Calculated properties

MgZnO₂:Mo (space group Pmc2₁) with Mo substituting 12.5% of Mg, [Mo_Mg] = 2.6×10²¹ cm⁻³, ordered alloy, periodic array of neutral dopants, at the undoped r2SCAN lattice, site symmetry 1, no spin-orbit coupling; DFT (r2SCAN) (remark: not checked against measurements; the host is distorted throughout the cell; another form is close in energy, and other methods may prefer it); calculated average energy above E_v of the dopant-induced gap band in the minority-spin channel: 2.33 eV; calculated E_min − E_V for the minority-spin impurity band in the band gap: 1.86 eV; calculated energy from the top of the valence band to the top of the minority-spin impurity band within the bandgap: 2.49 eV; occupied fraction of the minority-spin impurity band in the gap: 100 %; fraction of the minority-spin in-gap impurity band localized on Mo: 26 %; weight on the first coordination shell of Mo of the minority-spin impurity band (IB) within the bandgap: 16 %